Simulation summary

[r2SCAN+rVV10] Si0.95Zr0.05O2 glass (remark: a learned potential made the glass): minimum thermal conductivity at 300 K (Cahill-Pohl model) = 1.0 W m⁻¹ K⁻¹, glass-limit thermal conductivity from Cahill's formula for T ≫ Θ_D = 1.1 W m⁻¹ K⁻¹, longitudinal acoustic velocity = 5.69 km s⁻¹, transverse elastic wave velocity = 3.40 km s⁻¹